Computed values

compound	space group	method	volume [Å³/atom]
HfAuAl	F-43m	r2SCAN	20.3